amorphous phase of Nb2O5, reaction Nb-O + H2S → Nb-SH + H-O of one molecule with one Nb-O bond, search over bonds of this kind, lowest result
functional: rev-vdW-DF2 on r²SCAN+rVV10 geometries
remark: barely checked against measurements; a learned potential made the glass; probably about 0.2 eV too low, to judge by coupled cluster on molecules; the search is unsure in glasses with a metal; the molecule may have easier ways to react; the attacked bond doesn't fully break; a higher saddle may lie on the way
ETS (vs. free gas + empty glass): 0.03 eV

amorphous phase of GeS2, reaction Ge-S + NH3 → Ge-NH2 + H-S of one molecule with one Ge-S bond, for one representative 2.23 Å Ge–S bond, attacked Ge coordinated by 4 S, leaving S by 2 Ge, Ge–S–Ge angle 109°
functional: rev-vdW-DF2 on r²SCAN+rVV10 geometries
remark: barely checked against measurements; a learned potential made the glass; probably about 0.2 eV too low, to judge by coupled cluster on molecules; a higher saddle may lie on the way
ETS (vs. free gas + empty glass): 0.93 eV
ETS − E(lowest state of the molecule beside the bond): 0.81 eV

amorphous SiOₓ with x = 1.75 (modelled as Si40O70), reaction Si-Si + H2 → Si-H + H-Si of one molecule with one Si-Si bond, mean over 2 typical bonds
functional: r²SCAN+rVV10
remark: barely checked against measurements; the glass is a bond-switching model; probably about 0.2 eV too low, to judge by coupled cluster on molecules; many such bonds gave no path
ETS (vs. free gas + empty glass): 2.48 eV
ETS − E(lowest state of the molecule beside the bond): 2.58 eV

amorphous phase of HfSiO4, reaction Hf-O + CH3OH → Hf-OCH3 + H-O of one molecule with one Hf-O bond, search over bonds of this kind, lowest result
functional: rev-vdW-DF2 on r²SCAN+rVV10 geometries
remark: barely checked against measurements; a learned potential made the glass; probably about 0.2 eV too low, to judge by coupled cluster on molecules; the search is unsure in glasses with a metal
ETS (vs. free gas + empty glass): -0.35 eV

ordinary-density a-SiO2 constructed with a bond-switching algorithm, reaction Si-O + H2 → Si-H + H-O of one molecule with one Si-O bond, for one representative 1.6 Å Si–O bond, attacked Si coordinated by 4 O, leaving O by 2 Si, Si–O–Si angle 147°
functional: rev-vdW-DF2 on r²SCAN+rVV10 geometries
remark: barely checked against measurements; the glass is a bond-switching model; probably about 0.2 eV too low, to judge by coupled cluster on molecules
ETS (vs. free gas + empty glass): 2.83 eV
ETS − E(lowest state of the molecule beside the bond): 2.96 eV

amorphous phase of Y2Si2O7, reaction Si-O + NH3 → Si-NH2 + H-O of one molecule with one Si-O bond, search over bonds of this kind, lowest result
functional: r²SCAN+rVV10
remark: barely checked against measurements; a learned potential made the glass; probably about 0.2 eV too low, to judge by coupled cluster on molecules; the search is unsure in glasses with a metal; the attacked bond doesn't fully break
ETS (vs. free gas + empty glass): 0.35 eV

hydrogenated amorphous silicon carbide (SiC:H) with 42% H (modelled as Si40C44H60), reaction Si-H + HBr → Si-Br + H2 of one molecule with one Si-H bond, at one 1.48 Å bond picked as typical, with the attacked Si bonded to 1 H and 3 C, and the leaving H to 1 Si
functional: r²SCAN on r²SCAN+rVV10 geometries
remark: barely checked against measurements; the glass is a bond-switching model; probably about 0.2 eV too low, to judge by coupled cluster on molecules
ETS (vs. free gas + empty glass): 2.08 eV
ETS − E(lowest state of the molecule beside the bond): 1.21 eV

Ge(100)-(2×1) surface with every surface dimer terminated by one H per atom, etch step (*Ge)2GeI2 + I(g) → (*Ge)GeI3 + *Ge• (I• breaking the Ge-Ge back bond; once the site has reacted with 1 HI), simulation cell with a 1.28 nm² cross-section parallel to the surface
functional: r²SCAN+rVV10
remark: this method missed its lab check on barriers; a structure isn't fully relaxed; its electronic state is in doubt; semilocal DFT tends to lower or remove radicals' barriers; the saddle may be that of another motion; without the halogen atom's spin-orbit coupling
ETS − E_separated reactants: -0.62 eV

amorphous phase of Si4O5N2, reaction Si-O + HCl → Si-Cl + H-O of one molecule with one Si-O bond, one representative site, d(Si–O) = 1.62 Å, ∠Si–O–Si = 124°, attacked Si bound to 3 O + 1 N, leaving O to 2 Si
functional: rev-vdW-DF2 on r²SCAN+rVV10 geometries
remark: barely checked against measurements; a learned potential made the glass; probably about 0.2 eV too low, to judge by coupled cluster on molecules; the attacked bond doesn't fully break
ETS (vs. free gas + empty glass): 1.65 eV
ETS − E(lowest state of the molecule beside the bond): 1.66 eV

amorphous phase of TiSi2O6, reaction Si-O + H2O → Si-OH + H-O of one molecule with one Si-O bond, for one representative 1.61 Å Si–O bond, attacked Si coordinated by 4 O, leaving O by 2 Si, Si–O–Si angle 134°
functional: r²SCAN on r²SCAN+rVV10 geometries
remark: barely checked against measurements; a learned potential made the glass; other bonds change too; probably about 0.2 eV too low, to judge by coupled cluster on molecules; the search is unsure in glasses with a metal; the attacked bond doesn't fully break; counted from a lower form of the glass
ETS (vs. free gas + empty glass): 1.47 eV

amorphous phase of Al3O3N, reaction Al-N + H2 → Al-H + H-N of one molecule with one Al-N bond, search over bonds of this kind, lowest result
functional: r²SCAN on r²SCAN+rVV10 geometries
remark: barely checked against measurements; a learned potential made the glass; probably about 0.2 eV too low, to judge by coupled cluster on molecules; the search is unsure in glasses with a metal
ETS (vs. free gas + empty glass): 1.34 eV

amorphous phase of CaMgSi2O6, reaction Mg-O + NH3 → Mg-NH2 + H-O of one molecule with one Mg-O bond, bond length 1.99 Å (representative site), attacked Mg bonded to 5 O, leaving O bonded to 1 Si, 1 Mg and 1 Ca, angles to the bond 101° and 114°
functional: PBE0-D3(BJ) on r²SCAN+rVV10 geometries
remark: barely checked against measurements; a learned potential made the glass; other bonds change too; probably about 0.2 eV too low, to judge by coupled cluster on molecules; the search is unsure in glasses with a metal; the product is barely a minimum
ETS (vs. free gas + empty glass): 1.77 eV

silicon (100)-(2×1) surface whose dimers each carry one NH2 and one H, with NH2 always on the same side of the row, etch step (*Si)2(*SiH)Si(NH2) + HCl(g) → (*Si)2(*SiH)SiCl + NH3(g) (HCl replacing NH2), computational cell spanning 1.18 nm² in the surface plane
functional: HSE06-D3(BJ)//r²SCAN+rVV10
remark: r2SCAN+rVV10 missed its lab check on barriers; a higher saddle may lie on the way; the saddle covers only a later part of the step
energy of the transition state with respect to the infinitely separated reactants: -0.52 eV

monoclinic HfO2(-111) ALD starting surface with 2.3 terminal hydroxyls and 2.3 bridging hydroxyls (OH) per nm², reaction O-H* + SiMe3(NHSiMe3) → O-SiMe3* + SiMe3(NH2) (first ligand exchange), cell cross-section 1.31 nm² parallel to the surface
functional: RPBE//r²SCAN+rVV10
remark: r2SCAN+rVV10 missed its lab check on barriers; a higher saddle may lie on the way; other bonds change too; the barrier may be largely the molecule's release from another site
ETS − E(separated reactants): 1.77 eV
backward barrier from the adsorbed products: 1.72 eV
overall reaction barrier, maximum energy rise from any state to a subsequent state, including product desorption: 1.77 eV

amorphous SrTiO3, reaction Sr-O + NH3 → Sr-NH2 + H-O of one molecule with one Sr-O bond, at one 2.61 Å bond picked for a low product, with the attacked Sr bonded to 8 O, and the leaving O to 1 Ti and 3 Sr at angles of 87°, 104° and 159° to the bond
functional: rev-vdW-DF2 on r²SCAN+rVV10 geometries
remark: barely checked against measurements; a learned potential made the glass; other bonds change too; probably about 0.2 eV too low, to judge by coupled cluster on molecules; the search is unsure in glasses with a metal; the attacked bond doesn't fully break
ETS (vs. free gas + empty glass): 0.60 eV
ETS − E(lowest state of the molecule beside the bond): 0.27 eV

amorphous As2Se3, reaction Se-Se + HCl → Se-Cl + H-Se of one molecule with one Se-Se bond, lowest found in a search over such bonds
functional: r²SCAN on r²SCAN+rVV10 geometries
remark: barely checked against measurements; a learned potential made the glass; probably about 0.2 eV too low, to judge by coupled cluster on molecules
ETS (vs. free gas + empty glass): 0.97 eV